Crystal, Case, Functional, Remark, Result
bare (0001)-oriented α-Al2O3 substrate, "ordered monolayer of the carboxylic acid C13H23F3O2 (R-COOH → RCOO* + H*, R = 12,12,12-trifluorododecyl, H* on a surface anion), packing density 3.83 molecules/nm², 3 per supercell", optB88-vdW on rev-vdW-DF2 geometries, "this kind of calculation missed its lab check; such changes were mostly too negative; includes a rearrangement of the surface; a surface atom has sunk, which raises the work function, and another form may be as low", "change in work function on coating (the step in the vacuum level, with no band bending) 1.67 eV"
TaOBr + Br⁺ + 2e⁻ channel in the electron ionization of gas-phase TaOBr2, -, PBE0-D3(BJ)//ωB97X-D3(BJ), not checked against measurements; a ground state's spin is unsure, thermochemical threshold energy at 0 K 16.29 eV